According to r2SCAN, tetragonal MgPd15Bi4 (space group P4/mmm) has an average Bader charge of Mg of 1.61 e, an average Bader charge of Pd of -0.29 e and an average Bader charge of Bi of 0.68 e. According to r2SCAN, Li4AgCl6 (space group Cc) has an average Bader charge of Li of 0.91 e, an average Bader charge of Ag of 0.85 e and an average Bader charge of Cl of -0.75 e. At the r2SCAN level, monoclinic Mg2Ir2Al3 (space group C2/m) shows an average Bader charge of Mg of 1.59 e, an average Bader charge of Ir of -4.06 e and an average Bader charge of Al of 1.64 e. According to r2SCAN, hexagonal La8RuIn3 (space group P63mc) has an average Bader charge of La of 0.96 e, an average Bader charge of Ru of -2.16 e and an average Bader charge of In of -1.84 e. At the r2SCAN level, tetragonal Sc4AuIn3 (space group P4/mmm) shows an average Bader charge of Sc of 1.37 e, an average Bader charge of Au of -1.69 e and an average Bader charge of In of -1.27 e. According to r2SCAN, orthorhombic MgCu2Au (space group Pmmn) has an average Bader charge of Mg of 1.61 e, an average Bader charge of Cu of -0.20 e and an average Bader charge of Au of -1.21 e. According to r2SCAN, tetragonal GdYCu2O2Te2 (space group P4mm) has an average Bader charge of Gd of 2.03 e, an average Bader charge of Y of 2.14 e, an average Bader charge of Cu of 0.24 e, an average Bader charge of O of -1.41 e and an average Bader charge of Te of -0.92 e. At the r2SCAN level, tetragonal Ba11Sr4 (space group P42/mnm) shows an average Bader charge of Ba of 0.12 e and an average Bader charge of Sr of -0.33 e. According to r2SCAN, monoclinic OsSbTe (space group P21/c) has an average Bader charge of Os of -0.41 e, an average Bader charge of Sb of 0.39 e and an average Bader charge of Te of 0.02 e. According to r2SCAN+U, orthorhombic Lu211 (space group Pnma) has an average Bader charge of Ba of 1.54 e, an average Bader charge of Lu of 2.17 e, an average Bader charge of Cu of 1.07 e and an average Bader charge of O of -1.39 e. At the r2SCAN+U+rVV10 level, monoclinic Cs3TlFe2Cl8 (space group C2) shows an average Bader charge of Cs of 0.88 e, an average Bader charge of Tl of 0.73 e, an average Bader charge of Fe of 1.31 e and an average Bader charge of Cl of -0.75 e. According to r2SCAN+rVV10, triclinic C9H6N2O2S (space group P-1) has an average Bader charge of C of 0.42 e, an average Bader charge of H of 0.17 e, an average Bader charge of O of -1.22 e, an average Bader charge of N of -1.32 e and an average Bader charge of S of 0.27 e. According to r2SCAN+U, orthorhombic VW4O12 (space group Fmmm) has an average Bader charge of V of 1.92 e, an average Bader charge of W of 3.02 e and an average Bader charge of O of -1.17 e. According to r2SCAN+rVV10, rhombohedral Cs3NbOS3 (space group R3m) has an average Bader charge of Cs of 0.82 e, an average Bader charge of Nb of 2.15 e, an average Bader charge of O of -1.14 e and an average Bader charge of S of -1.16 e. According to r2SCAN, LaMg2MnN4 (space group Pmn21) has an average Bader charge of La of 1.88 e, an average Bader charge of Mg of 1.69 e, an average Bader charge of Mn of 1.61 e and an average Bader charge of N of -1.72 e. According to r2SCAN, Ba2MgGa3Ge4 (space group P-4m2) has an average Bader charge of Ba of 1.25 e, an average Bader charge of Mg of 1.48 e, an average Bader charge of Ga of 0.01 e and an average Bader charge of Ge of -1.00 e.